DFT results

compound  space group  functional  remark  energy of mixing from MgSe and MgO in the P63mc structure [meV/atom]
Mg3 O2 Se1  Cmc2$_{1}$  HSE06  doubtful: it includes the strain energy of another functional's geometry  44.59